{"formula": "ScF₃(100), fivefold site", "case": "reaction Sc* + 3 F* + en(g) → Sc vacancy + ScF3(en)(g) (en = ethylenediamine) at a top Sc atom (originally bonded to 5 F), 1.62 nm² cell", "xc": "HSE06-D3(BJ)//r2SCAN+rVV10", "remark": "not checked against measurements; includes a rearrangement of the surface; the vacancy's form may be peculiar to r2SCAN+rVV10", "net reaction energy per atom removed [eV]": 3.71}
{"formula": "(101̄4) facet of MgCl₂", "case": "reaction Mg* + 2 Cl* + 2 Hacnac(g) → Mg vacancy + Mg(acnac)2(g) + 2 HCl(g) (acnac = 4-iminopent-2-en-2-olate) at a top Mg atom (originally bonded to 5 Cl), 1.56 nm² cell", "xc": "HSE06-D3(BJ)//r2SCAN+rVV10", "remark": "r2SCAN+rVV10 missed its lab check on which materials etch", "net reaction energy per atom removed [eV]": 2.99}
{"formula": "FeF₃ (bulk)", "sg": "R-3c", "case": "etch reaction FeF3(s) + 3 CH4(g) → Fe(CH3)3(g) + 3 HF(g)", "xc": "r2SCAN+rVV10", "net reaction energy per atom removed [eV]": 7.54}
{"formula": "fluorinated rutile SnO₂ (110) facet with 9.3 × 10¹⁴ F atoms/cm²", "case": "reaction Sn* + 4 F* + 4 CH3OH(g) → Sn vacancy + Sn(OCH3)4(g) + 4 HF(g) at a top Sn atom (originally bonded to 5 O and 1 F), 1.29 nm² cell", "xc": "rev-vdW-DF2//r2SCAN+rVV10", "remark": "r2SCAN+rVV10 missed its lab check on which materials etch; sensitive to the slab's thickness", "net reaction energy per atom removed [eV]": 5.80}
{"formula": "α-AlF₃(011̄2), five-coordinated site", "case": "reaction Al* + 3 F* + 3 CF3COOH(g) → Al vacancy + Al(CF3COO)3(g) + 3 HF(g) at a top Al atom (originally bonded to 5 F), 1.92 nm² cell", "xc": "RPBE//r2SCAN+rVV10", "remark": "r2SCAN+rVV10 missed its lab check on which materials etch", "net reaction energy per atom removed [eV]": 3.71}
{"formula": "GaF3(01-12) with one added GaF3 unit", "case": "reaction Ga* + 3 F* + 3 Si(CH3)3(OCH3)(g) → Ga(OCH3)3(g) + 3 SiF(CH3)3(g) at the added Ga atom (originally bonded to 6 F), 2.01 nm² cell", "xc": "HSE06-D3(BJ)//r2SCAN+rVV10", "remark": "r2SCAN+rVV10 missed its lab check on which materials etch", "net reaction energy per atom removed [eV]": 1.74}
{"formula": "CoCl2(10-14) with one added CoCl2 unit", "case": "reaction Co* + 2 Cl* + PEt3(g) → CoCl2(PEt3)(g) at the added Co atom (originally bonded to 4 Cl), 1.49 nm² cell", "xc": "rev-vdW-DF2//r2SCAN+rVV10", "remark": "not checked against measurements; another spin state is close in energy", "net reaction energy per atom removed [eV]": -0.30}
{"formula": "LaF₃ (bulk)", "sg": "P-3c1", "case": "etch reaction LaF3(s) + 2 PEt3(g) → LaF3(PEt3)2(g)", "xc": "RPBE//r2SCAN+rVV10", "remark": "only r2SCAN+rVV10 has a lab check's verdict", "net reaction energy per atom removed [eV]": 1.55}
{"formula": "PbF₂ (bulk)", "sg": "Fm-3m", "case": "etch reaction PbF2(s) + 2 CH4(g) → Pb(CH3)2(g) + 2 HF(g)", "xc": "r2SCAN+rVV10", "net reaction energy per atom removed [eV]": 5.69}
{"formula": "β-phase ZrF₄(1̄11)", "case": "reaction Zr* + 4 F* + 2 NH3(g) → Zr vacancy + ZrF4(NH3)2(g) at a top Zr atom (originally bonded to 6 F), 1.80 nm² cell", "xc": "HSE06-D3(BJ)//r2SCAN+rVV10", "remark": "not checked against measurements", "net reaction energy per atom removed [eV]": 0.63}
{"formula": "(1̄11) facet of HfF₄", "case": "reaction Hf* + 4 F* + 2 Zn(C2H5)2(g) → Hf vacancy + HfF2(C2H5)2(g) + 2 ZnF(C2H5)(g) at a top Hf atom (originally bonded to 6 F), 1.78 nm² cell", "xc": "HSE06-D3(BJ)//r2SCAN+rVV10", "remark": "r2SCAN+rVV10 missed its lab check on which materials etch", "net reaction energy per atom removed [eV]": 4.98}
{"formula": "MnCl₂ (bulk)", "sg": "R-3m", "case": "etch reaction MnCl2(s) + en(g) → MnCl2(en)(g) (en = ethylenediamine)", "xc": "r2SCAN+rVV10", "net reaction energy per atom removed [eV]": 0.35}